Q: What does r²SCAN give for RaPdO$_{3}$ [P6$_{3}$/mmc, #194]?
A: The average volume of radium atoms by Bader partitioning is 27.1 Å³, the average volume of palladium atoms by Bader partitioning is 10.8 Å³ and the average volume of oxygen atoms by Bader partitioning is 13.4 Å³.